Computed values

BeWB [P6̄m2]
functional: DFT (r2SCAN)
density: 12.21 g/cm³
energy above competing phases: 57 meV/atom
cohesive energy: 6.27 eV/atom
states at Fermi level: 0.25 per eV per atom

InNiBaO₄ [Pnma]
functional: r²SCAN+U
formation energy: -1.9 eV/atom

SiB₂O₅ [Pbam]
functional: derived from r²SCAN and from diffusion Monte Carlo on cohesion (with LDA's fixed nodes)
cohesive energy per volume by diffusion Monte Carlo: 0.854 eV/Å³

calcite-type FeBO₃ [R3̄c]
functional: r²SCAN+U
largest altermagnetic splitting: 0.37 eV
mean altermagnetic splitting: 0.059 eV
lead of the best altermagnetic order over the best other: 38.1 meV per magnetic atom